DFT results

Within PBEsol on HSE06 geometries, the S_O–V_O complex in α-quartz SiO2 (P3221) (charge -1, spin 1/2, about C1 symmetry, nucleus: Si with 3 O at 1.62 to 1.63 Å and 1 S at 2.07 Å, 3.59 Å from the atom with the most spin) (remark: a lower, rearranged state exists) is found to have an atomic spin population (Voronoi partitioning) of 0.011 electrons.
Within DD-PBE0 on HSE06 geometries, Cl on C's site next to interstitial F in 4H-SiC (P63mc) (4H polytype, charge +1, spin 1/2, on the hexagonal site of C, about C1 symmetry, nucleus: Si with 4 C at 1.87 to 1.91 Å, 3.13 Å from the atom with the most spin) is found to have an atomic spin population (Voronoi partitioning) of 0.018 electrons.
Tc_Si in beta-Si3N4 (P63/m) (charge +2, spin 1/2, about Cs symmetry, nucleus: Si with 4 N at 1.71 to 1.79 Å, 3.16 Å from the atom with the most spin) was studied in DD-PBE0 on HSE06 geometries, where its atomic spin population (Voronoi partitioning) equals 0.005 electrons.
Mn_i in zinc-blende Si0.5Ge0.5 (F-43m) (an ordered alloy, charge +1, spin 2, about C3v symmetry, nucleus: Ge with 4 Si at 2.40 to 2.46 Å and 1 Mn at 2.81 Å, 2.81 Å from the atom with the most spin, mean of 3 alike) was studied in HSE06 hybrid DFT, where its atomic spin population (Voronoi partitioning) equals 0.021 electrons, its s-orbital spin population in the atom's PAW sphere equals 0.003 electrons and its p-orbital spin population in the atom's PAW sphere equals 0.012 electrons.
Within r²SCAN on HSE06 geometries, Al on Hf's site next to Si on Hf's site in HfO2 (Pca21) (charge 0, spin 1/2, about C1 symmetry, nucleus: Si with 4 O at 1.64 to 1.67 Å, part of the defect, 2.82 Å from the atom with the most spin) (remark: a lower, rearranged state exists; the electron may be partly the host's own) is found to have an atomic spin population (Voronoi partitioning) of -0.004 electrons.
Within PBEsol on HSE06 geometries, the Al_Zr–Y_Zr complex in ordered Hf0.5Zr0.5O2 (Pc) (polar orthorhombic phase, Hf and Zr in alternate (001) planes, charge -1, spin 1/2, about C1 symmetry, nucleus: Hf with 7 O at 2.03 to 2.30 Å, 2.3 Å from the atom with the most spin) (remark: this charge is never the stable one) is found to have an atomic spin population (Voronoi partitioning) of -0.006 electrons.
Within DD-PBE0 on HSE06 geometries, the Ca_Zr–Ta_Zr complex in monoclinic ZrO2 (charge -2, spin 1/2, about C1 symmetry, nucleus: Zr with 7 O at 1.98 to 2.34 Å, 3.9 Å from the atom with the most spin) is found to have an atomic spin population (Voronoi partitioning) of 0.036 electrons.
Ni_C in diamond (C) (charge 0, spin 1, about C3v symmetry, nucleus: C with 4 C at 1.54 to 1.56 Å, 2.94 Å from the atom with the most spin, mean of 3 alike) was studied in r²SCAN on HSE06 geometries, where its atomic spin population (Voronoi partitioning) equals 0.012 electrons.